When the (0001) face of Sr2Rh3Sn [R-3m] is calculated with r²SCAN, the surface energy σ is 1.05 J m⁻².
When the (1 1 2) face of Al2SbP [P-4m2] is calculated with r²SCAN, the surface energy σ is 0.70 J m⁻².
When the (1 0 5) face of Ba2SrO3 [Immm] is calculated with r²SCAN, the surface energy σ is 0.53 J m⁻².
We ran r²SCAN+rVV10 on the (10-11) face of Mg2RhCu3 [R-3m] and found that its surface energy σ is 1.69 J m⁻².